formula  space group  theory  result
Sc3Rh2IrSn3  P-62m, no. 189  r²SCAN  interband ε2 at 0.5 eV 49; interband ε2 at 0.75 eV 19; interband ε2 at 1 eV 11; interband ε2 at 1.25 eV 10; interband ε2 at 1.5 eV 13; interband ε2 at 2 eV 24
K2Hg3F8  C2/m  r²SCAN  b-axis electron effective mass 0.62 m₀; conduction-band effective mass at 2° from the c axis 0.65 m₀; effective mass of electrons at an angle of 2° to the normal of the (100) plane 0.93 m₀
C4H5N3S  P-1  HSE  computed Eg 4.89 eV
PbZrV2O8  P-3m1  r2SCAN shifted to the HSE06 gap  long-wavelength refractive index 2.04; ε_inf 4.16; RI at 589 nm 2.10; optical anisotropy Δn in the long-wavelength limit 0.096; double refraction for 589 nm light 0.094; Abbe number (νd) 24